First-principles data

Calculations on VIrGe (F-43m, cubic) with RPA@r2SCAN yield a heat of formation of -0.47 eV atom⁻¹.

Calculations on InBr2Cl (C2, monoclinic) with rVV10 yield a heat of formation of -1.16 eV atom⁻¹.

Calculations on Co3PtAl4 (R3, rhombohedral) with TM (remark: doubtful: it includes the strain energy of another functional's geometry) yield a heat of formation of -0.55 eV atom⁻¹.

Calculations on Zr3As4 (I-43d, cubic) with mBEEF yield a heat of formation of -1.01 eV atom⁻¹.